Simulation summary

Crystal  Symmetry  Theory  Result
Nb7Ru6B8  Immm  r2SCAN  calculated band gap 0.00 eV
hcp platinum  -  r2SCAN  formation energy 0.06 eV/atom